formula, system, functional, remark, result
wurtzite-type Al0.67Sc0.33N(0001) capacitor with Si-terminated NiSi2(111) electrodes at zero bias, "8 cation planes thick, ordered alloy with zigzag chains of the rarer cation, fluorite-type NiSi2 strained to fit the film, abrupt single-domain model, polarized from bottom to top, with one N vacancy in the outermost layer at the bottom interface, one per 83 Å², neutral cell, planes counted from the interface that the polarization points away from", r2SCAN+rVV10, not checked against measurements, out-of-plane component of the cation–anion relative polar displacement for cation layer 7 0.50 angstrom; out-of-plane component of the cation–anion relative polar displacement for cation layer 8 0.54 angstrom
free-standing α-PbO2-type (Pbcn) TiO2(001) slab with 10 cation layers, "4.5 x 5.5 x 4.9 Å reference cell for hkl, uncovered surfaces", PBEsol on r2SCAN+rVV10 geometries, not checked against measurements, surface energy γ (mean of both faces) 1.20 J m⁻²; absolute vacuum-level difference between the two surfaces 0.00 eV